Calculated properties

diamond cubic Si (Fd3̄m), Sn(Si)–Coᵢ, charge +1, spin 1, about C2v symmetry, nucleus: Si with 4 Si at 2.35 to 2.39 Å and 1 Co at 2.40 Å, 2.4 Å from the atom with the most spin, mean of 2 alike; PBEsol on HSE06 geometries (remark: the isotropic part lacks core polarization); isotropic part of the ²⁹Si hyperfine tensor: -3.03 MHz; axial component b of the ²⁹Si hyperfine tensor (A∥ = a + 2b): 2.13 MHz
zircon (ZrSiO₄), N(O)–Y(Zr), charge 0, spin 1, about Cs symmetry, nucleus: Si with 3 O at 1.58 to 1.60 Å and 1 N at 1.78 Å, 1.78 Å from the atom with the most spin; HSE (remark: the isotropic part lacks core polarization); isotropic part of the ²⁹Si hyperfine tensor: 25.1 MHz; axial component b of the ²⁹Si hyperfine tensor (A∥ = a + 2b): -0.35 MHz
4H-SiC, substitutional F on the C site adjacent to substitutional vanadium on the Si site, 4H polytype, charge +3, spin 1/2, on the quasi-cubic site of C and the quasi-cubic site of Si, about C1 symmetry, nucleus: Si with 4 C at 1.86 to 1.90 Å, 3.23 Å from the atom with the most spin; HSE (remark: the isotropic part lacks core polarization); isotropic part of the ²⁹Si hyperfine tensor: -10.2 MHz; axial component b of the ²⁹Si hyperfine tensor (A∥ = a + 2b): -0.71 MHz
sinoite (Si₂N₂O), Mn(Si), charge -2, spin 5/2, about C1 symmetry, nucleus: Si with 1 O at 1.64 Å and 3 N at 1.64 to 1.75 Å, 3.0 Å from the atom with the most spin; HSE (remark: the isotropic part lacks core polarization); isotropic part of the ²⁹Si hyperfine tensor: -3.66 MHz; axial component b of the ²⁹Si hyperfine tensor (A∥ = a + 2b): -0.53 MHz
quartz (SiO₂) (P3₂21), P(Si)–S(O), charge 0, spin 1/2, about C1 symmetry, nucleus: Si with 4 O at 1.61 to 1.63 Å, 3.09 Å from the atom with the most spin; HSE (remark: this charge is never the stable one; the isotropic part lacks core polarization); isotropic part of the ²⁹Si hyperfine tensor: -16.8 MHz; axial component b of the ²⁹Si hyperfine tensor (A∥ = a + 2b): -1.02 MHz
β-Si₃N₄ (P6₃/m), C(Si)–Ti(Si), charge -3, spin 1/2, about C1 symmetry, nucleus: Si with 4 N at 1.67 to 1.76 Å, 3.03 Å from the atom with the most spin; PBEsol on HSE06 geometries (remark: the isotropic part lacks core polarization); isotropic part of the ²⁹Si hyperfine tensor: -36.0 MHz; axial component b of the ²⁹Si hyperfine tensor (A∥ = a + 2b): -0.46 MHz
HfSiO4 (I41/amd), N on O's site next to P on Si's site, charge +1, spin 1/2, about Cs symmetry, nucleus: Si with 4 O at 1.62 to 1.63 Å, 4.05 Å from the atom with the most spin; DD-PBE0 on HSE06 geometries (remark: the isotropic part lacks core polarization); isotropic part of the ²⁹Si hyperfine tensor: 1.07 MHz; axial component b of the ²⁹Si hyperfine tensor (A∥ = a + 2b): -0.19 MHz
zinc-blende Si₀.₅Ge₀.₅ (F4̄3m), Hg(Si), an ordered alloy, charge 0, spin 1, about C3v symmetry, nucleus: Si with 4 Ge at 2.40 Å, 5.97 Å from the atom with the most spin, mean of 6 alike; PBEsol on HSE06 geometries (remark: the ground state is unsure; the isotropic part lacks core polarization); isotropic part of the ²⁹Si hyperfine tensor: -3.32 MHz; axial component b of the ²⁹Si hyperfine tensor (A∥ = a + 2b): -1.20 MHz